DFT results

triclinic SiSSe [P-1], point defect Cl_S, substitution level 1/12 by r2SCAN+D3(BJ) → calculated widest gap near the Fermi level 1.445 eV, calculated gap between filled and empty levels 1.445 eV
NbMn8Ru3 [P3m1], neutral Mn vacancy (site 1 of 4), 36-atom cell by DFT (PBEsol) → density of states within about 0.4 eV of the Fermi level 1.200 states/eV per atom
orthorhombic RbCu2I3 (100) surface [Pnma], film thickness 13.9 Å by DFT (PBEsol) → electron affinity 2.22 eV
monoclinic Ba3LaS4 [P2/c], neutral point defect V_Ba (site 2 of 3), supercell of 32 atoms by r2SCAN meta-GGA → density of states within about 0.4 eV of the Fermi level 0.241 states/eV per atom
anti-CdI2-type Ti2O, point defect Gd_Ti, substitution level 1/18 by PBEsol+DMFT → largest lasting moment of a d shell in the paramagnet 0.100 μB, largest instantaneous moment of a d shell 1.583 μB
trigonal MgBeZnTe3 [P3m1] by DFT (PBEsol) → volume 27.6 Å³ per atom
triclinic Ta9Re2Si16 [P1], dopants far apart by r2SCAN meta-GGA → shortest distance between the two Re atoms 4.420 Å
trigonal Sn6Ge5Si [P3m1], neutral point defect V_Ge (site 1 of 5), supercell of 36 atoms by r2SCAN meta-GGA → mean outward shift of the defect site's first shell of neighbours -0.539 Å, largest shift of a host atom 1.898 Å
orthorhombic Co6Ga5Al (010) surface [Cmmm], film thickness 18.1 Å by N12 (remark: doubtful: it includes the strain energy of another functional's geometry) → surface energy 1.81 J/m²
Mg2IrAl3 [P63/mmc], (10-10) surface, 13.6 Å film by MS-PBEl → density of states within about 0.2 eV of the Fermi level 0.398 states/eV per atom
tetragonal SrMoNiP2 [I-4m2], neutral point defect V_P, supercell of 25 atoms by DFT (PBEsol) → density of states within about 0.4 eV of the Fermi level 0.617 states/eV per atom
triclinic YMnGeO5 [P-1], point defect In_Ge, substitution level 1/4 by SOGGA11 → net spin moment of the cell 1 μB, largest spin moment on one atom 3.518 μB
hexagonal Sc3Ga (10-10) surface [P63/mmc], film thickness 10.7 Å by HSE06 hybrid DFT → density of states within about 0.2 eV of the Fermi level 0.952 states/eV per atom
rhombohedral MgCd2Hg2Te5 [R3m] by DFT (PBEsol) → volume 34.1 Å³ per atom
orthorhombic Pd4CrCu11 [Ama2], dopants far apart by DFT (PBEsol) → density of states within about 0.4 eV of the Fermi level 0.445 states/eV per atom, spin polarisation near the Fermi level 29.01 %, net spin moment of the cell 6.596 μB, largest spin moment on one atom 2.935 μB, interaction energy of the pair (negative for attraction) -0.003 eV
monoclinic Ba4TeSe3S4 [Cm] by r2SCAN+D3(BJ) → density 4.632 g/cm³, mean distance to the nearest neighbour 2.621 Å, lattice constant a 8.794 Å, lattice constant b 8.752 Å, lattice constant c 9.959 Å, β of the conventional cell 102.9 °
orthorhombic Fe2CoPt3 (010) surface [Cmmm], film thickness 5.7 Å by r2SCAN meta-GGA → mean distance to the nearest neighbour 2.644 Å, distance between the film's outermost nuclei 3.790 Å, shortest distance between two atoms 2.637 Å
tetragonal MgBePb2P4 [I-4] by HSE06 hybrid DFT → elastic constant C44 46.24 GPa, Poisson's ratio (Hill average) 0.266, longitudinal speed of sound in a polycrystal 4.669 km/s, transverse speed of sound in a polycrystal 2.637 km/s, elastic Debye temperature 306.2 K
rock salt TaC, point defect Sc_Ta, substitution level 1/27 by DFT (PBEsol) → density of states within about 0.4 eV of the Fermi level 0.299 states/eV per atom
tetragonal Fe2ZnAl (100) surface [I-4m2], film thickness 3.6 Å by vdW-DF2 (remark: doubtful) → spin polarisation near the Fermi level -52.19 %
rhombohedral MgPt2Zn2Ga2 (11-20) surface [R-3m], film thickness 6.5 Å by r2SCAN meta-GGA → work function 4.45 eV
trigonal Cs2TcF6 [P-3m1], neutral point defect F_i, supercell of 27 atoms by TM → density of states within about 0.4 eV of the Fermi level 0.797 states/eV per atom
monoclinic Tl2PbHfS4 [C2/c], neutral point defect Pb_Tl, 32-atom supercell, elemental reference states by DFT (PBEsol) → formation energy 0.91 eV
orthorhombic Ni2Pt2Al3Si5 [Fmm2] by r2SCAN meta-GGA → mean distance from Si to its 10 nearest neighbours 2.656 Å